Simulation summary

Task: estimate the r²SCAN+rVV10 result for an adsorbed Ag monomer on compressively strained Al(111) (3%, biaxial).
Answer: nearest-neighbor Al distance at the saddle point of the minimum-barrier hop 2.53 Å, perpendicular height at the transition state for the most favourable hop, referenced to the clean surface's highest atom 2.00 Å, atoms-in-molecules (AIM) charge at the saddle point of the minimum-barrier hop -0.73 e and absolute Hirshfeld spin moment of the adatom at the saddle point of the easiest hop 0.00 Bohr magnetons